Relaxed structures from a DFT study of NH2NH adsorbed on Rh(111) precovered with 9.9 CO per nm²

They can include metastable forms and reference structures, such as a clean host or a free molecule. Learned potentials proposed many of the starting structures, and made any amorphous part.

A slab (C10H3N2O10Rh64), relaxed in rev-vdW-DF2 with the first 32 atoms held:
89
Lattice="10.7803 0 0 -5.3901 9.336 0 0 0 22.5" pbc="T T F"
Rh 0 1.556 6
Rh 2.695 1.556 6
Rh 5.39 1.556 6
Rh 8.085 1.556 6
Rh -1.347 3.89 6
Rh 1.347 3.89 6
Rh 4.043 3.89 6
Rh 6.738 3.89 6
Rh -2.695 6.224 6
Rh 0 6.224 6
Rh 2.695 6.224 6
Rh 5.39 6.224 6
Rh -4.043 8.558 6
Rh -1.348 8.558 6
Rh 1.348 8.558 6
Rh 4.043 8.558 6
Rh 1.347 0.778 8.2
Rh 4.043 0.778 8.2
Rh 6.738 0.778 8.2
Rh 9.433 0.778 8.2
Rh 0 3.112 8.2
Rh 2.695 3.112 8.2
Rh 5.39 3.112 8.2
Rh 8.085 3.112 8.2
Rh -1.347 5.446 8.2
Rh 1.347 5.446 8.2
Rh 4.043 5.446 8.2
Rh 6.738 5.446 8.2
Rh -2.695 7.78 8.2
Rh 0 7.78 8.2
Rh 2.695 7.78 8.2
Rh 5.39 7.78 8.2
Rh 2.69 0.011 10.385
Rh 8.083 0.009 10.382
Rh 1.34 2.33 10.361
Rh 4.045 2.331 10.361
Rh 6.745 2.333 10.374
Rh 9.42 2.335 10.375
Rh 0.005 4.659 10.407
Rh 2.686 4.679 10.356
Rh 5.379 4.659 10.408
Rh 8.077 4.675 10.363
Rh -1.341 6.991 10.38
Rh 1.342 7.01 10.37
Rh 4.045 7.008 10.368
Rh 6.73 6.995 10.378
Rh -0.007 9.335 10.354
Rh 5.38 9.335 10.356
Rh 0.001 1.562 12.626
Rh 2.693 1.558 12.56
Rh 5.391 1.563 12.627
Rh -1.332 3.895 12.645
Rh 6.724 3.893 12.646
Rh -2.693 6.237 12.635
Rh 2.696 6.28 12.565
Rh -4.032 8.565 12.638
Rh -1.357 8.565 12.632
Rh 8.085 1.559 12.666
Rh 1.389 3.898 12.663
Rh 4.001 3.9 12.669
Rh 0.026 6.223 12.675
Rh 5.365 6.224 12.663
Rh 1.345 8.566 12.652
Rh 4.048 8.567 12.657
C 0.058 0.028 14.065
C 5.336 0.03 14.059
C -0.172 3.047 14.072
C 5.544 3.053 14.071
C -2.703 4.702 14.068
C -2.704 7.842 14.094
C 2.686 7.764 14.065
N 2.69 3.615 14.236
C 8.078 1.494 14.519
C 0.063 6.173 14.522
C 5.304 6.17 14.51
N 2.688 2.217 14.592
H 1.841 1.985 15.137
H 3.535 1.983 15.137
H 2.691 4.225 15.068
O 0.079 0.047 15.249
O 5.313 0.043 15.243
O -2.698 4.703 15.248
O 2.683 7.667 15.243
O -0.056 3.057 15.253
O 5.428 3.06 15.253
O -2.699 7.841 15.272
O 8.078 1.456 15.665
O 0.091 6.126 15.669
O 5.27 6.124 15.658

A slab (C10H3N2O10Rh64), relaxed in rev-vdW-DF2 with the first 32 atoms held:
89
Lattice="10.7803 0 0 -5.3901 9.336 0 0 0 22.5" pbc="T T F"
Rh 0 1.556 6
Rh 2.695 1.556 6
Rh 5.39 1.556 6
Rh 8.085 1.556 6
Rh -1.347 3.89 6
Rh 1.347 3.89 6
Rh 4.043 3.89 6
Rh 6.738 3.89 6
Rh -2.695 6.224 6
Rh 0 6.224 6
Rh 2.695 6.224 6
Rh 5.39 6.224 6
Rh -4.043 8.558 6
Rh -1.348 8.558 6
Rh 1.348 8.558 6
Rh 4.043 8.558 6
Rh 1.347 0.778 8.2
Rh 4.043 0.778 8.2
Rh 6.738 0.778 8.2
Rh 9.433 0.778 8.2
Rh 0 3.112 8.2
Rh 2.695 3.112 8.2
Rh 5.39 3.112 8.2
Rh 8.085 3.112 8.2
Rh -1.347 5.446 8.2
Rh 1.347 5.446 8.2
Rh 4.043 5.446 8.2
Rh 6.738 5.446 8.2
Rh -2.695 7.78 8.2
Rh 0 7.78 8.2
Rh 2.695 7.78 8.2
Rh 5.39 7.78 8.2
Rh 2.69 0.011 10.384
Rh 8.083 0.009 10.381
Rh 1.34 2.33 10.361
Rh 4.045 2.331 10.361
Rh 6.745 2.333 10.374
Rh 9.42 2.335 10.375
Rh 0.004 4.659 10.407
Rh 2.687 4.679 10.357
Rh 5.379 4.659 10.407
Rh 8.077 4.674 10.363
Rh -1.341 6.991 10.38
Rh 1.341 7.009 10.37
Rh 4.045 7.008 10.368
Rh 6.729 6.995 10.378
Rh -0.007 9.335 10.354
Rh 5.38 9.334 10.356
Rh 0.001 1.562 12.626
Rh 2.694 1.558 12.56
Rh 5.391 1.563 12.627
Rh -1.332 3.894 12.645
Rh 6.724 3.892 12.646
Rh -2.693 6.236 12.636
Rh 2.696 6.279 12.563
Rh -4.031 8.565 12.638
Rh -1.357 8.564 12.631
Rh 8.085 1.558 12.666
Rh 1.389 3.897 12.663
Rh 4.001 3.898 12.67
Rh 0.026 6.222 12.675
Rh 5.364 6.223 12.663
Rh 1.346 8.565 12.652
Rh 4.048 8.566 12.657
C 0.058 0.027 14.065
C 5.336 0.03 14.059
C -0.172 3.046 14.072
C 5.545 3.052 14.072
C -2.703 4.7 14.068
C -2.704 7.842 14.094
C 2.685 7.76 14.065
N 2.69 3.614 14.237
C 8.078 1.491 14.518
C 0.064 6.171 14.522
C 5.304 6.169 14.51
N 2.688 2.216 14.593
H 1.841 1.985 15.138
H 3.535 1.983 15.139
H 2.691 4.225 15.068
O 0.079 0.047 15.249
O 5.312 0.043 15.243
O -2.697 4.701 15.248
O 2.683 7.661 15.243
O -0.057 3.055 15.253
O 5.429 3.059 15.253
O -2.699 7.842 15.272
O 8.079 1.451 15.664
O 0.093 6.125 15.669
O 5.27 6.123 15.658
